First-principles data

SrZn3Ga in I4mm, no. 107, +0.75% (110) biaxial strain
functional: r2SCAN
lattice constant a: 4.352 Å
lattice constant c: 10.69 Å
density: 5.800 g/cm³
mean distance to the nearest neighbour: 2.722 Å
shortest distance from Ga to its first shell of neighbours: 2.571 Å
longest distance from Ga to its first shell of neighbours: 2.587 Å

Mo3Ru2 in R-3m
functional: r2SCAN
computed band gap: 0.00 eV